formula, system, functional, remark, binding energy (positive if bound) relative to interstitial F 5.3 Å into the amorphous SiO2 (Fermi level at the VBM of Si0.75Ge0.25) [eV], binding energy (positive if bound) relative to interstitial F 5.3 Å into the amorphous SiO2 (Fermi level at mid-gap of Si0.75Ge0.25) [eV], binding energy (positive if bound) relative to interstitial F 5.3 Å into the amorphous SiO2 (Fermi level at the CBM of Si0.75Ge0.25) [eV]
F at an O vacancy near the interface of SiO2 with Si-strained Si0.75Ge0.25(001), 5.6 Å into the a-SiO2 from interface 1, DFT-r2SCAN, one site in one model; not checked against measurements, 1.75, 1.18, 0.70